Calculated properties

InGaZnO₄ in the amorphous phase, Zn atom (neighbours O at 1.84, 1.90 and 1.94 Å; nearest metal Ga at 2.76 Å; 2.76 Å from the defect) at an O vacancy (charge +2; the missing O was bonded to 1 Ga and 2 Zn; nearest metals Zn at 2.6 Å, Zn at 2.8 Å, Zn at 2.9 Å, Ga at 2.9 Å and Ga at 3.5 Å) by HSE06 ΔSCF on r2SCAN geometries (remark: not checked against measurements; a learned potential made the glass; without the cell's charged background, about 0.2 eV higher per unit of positive charge) => Zn 2p core-level shift (CLS) from the mean Zn binding energy in the pristine film 1.17 eV